Calculated properties

We ran optB86b-vdW on ordered Ba0.5Sr0.5Co2P4 [#123] (+3% biaxial strain in the (001) plane) (remark: doubtful) and found that its energy relative to the unstrained cell is 18.26 meV/atom.